1. Ir3SiY2 [R-3m, rhombohedral], (01-15) surface plane: DFT (r2SCAN) work function 3.5 eV
2. C3Mo2Ta2 [R-3m, rhombohedral], (10-17) surface plane: DFT (r2SCAN) work function 3.9 eV
3. AgAl2Pr [R-3m, rhombohedral], (11-26) surface plane: DFT (r2SCAN) work function 3.5 eV
4. Ni3Sb [Pmmn], (001) surface, no spin: DFT (r2SCAN) work function 4.7 eV